Simulation summary

gas-phase reaction BiH2(OH) → BiH2 + OH by a collision-limit estimate on CCSD(T)//PBE0-D3(BJ) (remark: not checked against measurements) → log10 of an upper bound on the high-pressure rate constant in s⁻¹ at 200 °C -13.3, log10 of an upper bound on the high-pressure rate constant in s⁻¹ at 300 °C -8.0, log10 of an upper bound on the high-pressure rate constant in s⁻¹ at 400 °C -4.3
gas-phase reaction Co(CO)2(NO)(SMe2) → Co(CO)2(NO) + Me2S by a collision-limit estimate on ωB97M(2)//PBE0-D3(BJ) (remark: not checked against measurements) → log10 of an upper bound on the high-pressure rate constant in s⁻¹ at 200 °C -0.6, log10 of an upper bound on the high-pressure rate constant in s⁻¹ at 300 °C 2.8, log10 of an upper bound on the high-pressure rate constant in s⁻¹ at 400 °C 5.1
gas-phase reaction TaCl3(NH2)2 → TaCl3(NH2) + NH2 by a collision-limit estimate on ωB97M(2)//PBE0-D3(BJ) (remark: not checked against measurements) → log10 of an upper bound on the high-pressure rate constant in s⁻¹ at 200 °C -20.8, log10 of an upper bound on the high-pressure rate constant in s⁻¹ at 300 °C -13.9, log10 of an upper bound on the high-pressure rate constant in s⁻¹ at 400 °C -9.1
the gas-phase reaction ZrF4(NMe3) → ZrF4 + NMe3 by a collision-limit estimate on PBE0-D3(BJ) (remark: not checked against measurements) → log10 of an upper bound on the high-pressure rate constant in s⁻¹ at 200 °C 7.1, log10 of an upper bound on the high-pressure rate constant in s⁻¹ at 300 °C 9.0, log10 of an upper bound on the high-pressure rate constant in s⁻¹ at 400 °C 10.4
gas-phase reaction Ru(dmae)2 → Ru(dmae) + dmae, dmae: 2-dimethylaminoethoxo by a collision-limit estimate on ωB97M-V//PBE0-D3(BJ) (remark: not checked against measurements; a ground state's spin is unsure) → log10 of an upper bound on the high-pressure rate constant in s⁻¹ at 200 °C -33.8, log10 of an upper bound on the high-pressure rate constant in s⁻¹ at 300 °C -24.1, log10 of an upper bound on the high-pressure rate constant in s⁻¹ at 400 °C -17.3
gas-phase reaction Cu(iPr-fmd) → Cu + iPr-fmd, iPr-fmd: N,N'-diisopropylformamidinato by a collision-limit estimate on PBE0-D3(BJ) (remark: not checked against measurements) → log10 of an upper bound on the high-pressure rate constant in s⁻¹ at 200 °C -10.0, log10 of an upper bound on the high-pressure rate constant in s⁻¹ at 300 °C -5.2, log10 of an upper bound on the high-pressure rate constant in s⁻¹ at 400 °C -1.8
the gas-phase reaction BCl2(Me-amd) → BCl2 + Me-amd, Me-amd: N,N'-dimethylacetamidinato by a collision-limit estimate on ωB97M(2)//PBE0-D3(BJ) (remark: not checked against measurements) → log10 of an upper bound on the high-pressure rate constant in s⁻¹ at 200 °C -38.4, log10 of an upper bound on the high-pressure rate constant in s⁻¹ at 300 °C -28.3, log10 of an upper bound on the high-pressure rate constant in s⁻¹ at 400 °C -21.1
gas-phase reaction SnCl3(OSiH3) → SnCl2(OSiH3) + Cl by a collision-limit estimate on PBE0-D3(BJ) (remark: not checked against measurements) → log10 of an upper bound on the high-pressure rate constant in s⁻¹ at 200 °C -20.9, log10 of an upper bound on the high-pressure rate constant in s⁻¹ at 300 °C -14.3, log10 of an upper bound on the high-pressure rate constant in s⁻¹ at 400 °C -9.6
gas-phase reaction Zr(GeH3)Cl3 → ZrCl3 + GeH3 by a collision-limit estimate on PBE0-D3(BJ) (remark: not checked against measurements) → log10 of an upper bound on the high-pressure rate constant in s⁻¹ at 200 °C -6.7, log10 of an upper bound on the high-pressure rate constant in s⁻¹ at 300 °C -2.4, log10 of an upper bound on the high-pressure rate constant in s⁻¹ at 400 °C 0.6
gas-phase reaction [Zn(NHMe)2]2 → 2 Zn(NHMe)2 by a collision-limit estimate on CCSD(T)//PBE0-D3(BJ) (remark: not checked against measurements) → log10 of an upper bound on the high-pressure rate constant in s⁻¹ at 200 °C 1.7, log10 of an upper bound on the high-pressure rate constant in s⁻¹ at 300 °C 4.8, log10 of an upper bound on the high-pressure rate constant in s⁻¹ at 400 °C 6.9
gas-phase reaction ZnClI → ZnCl + I by a collision-limit estimate on PBE0-D3(BJ) (remark: not checked against measurements) → log10 of an upper bound on the high-pressure rate constant in s⁻¹ at 200 °C -17.8, log10 of an upper bound on the high-pressure rate constant in s⁻¹ at 300 °C -11.8, log10 of an upper bound on the high-pressure rate constant in s⁻¹ at 400 °C -7.6
gas-phase reaction Rh(hfac)3 → Rh(hfac)2 + hfac, hfac: hexafluoroacetylacetonato by a collision-limit estimate on PBE0-D3(BJ) (remark: not checked against measurements) → log10 of an upper bound on the high-pressure rate constant in s⁻¹ at 200 °C -10.0, log10 of an upper bound on the high-pressure rate constant in s⁻¹ at 300 °C -4.3, log10 of an upper bound on the high-pressure rate constant in s⁻¹ at 400 °C -0.3